formula, space group, theory, valence split off energy [eV], valence spin splitting [meV], valence spin splitting coefficient α [eV Å], conduction spin splitting [meV], conduction spin splitting coefficient α [eV Å]
Na3OCl, Pm-3m, r2SCAN+SOC, 0.030, 0.00, 0.00, 0.00, 0.00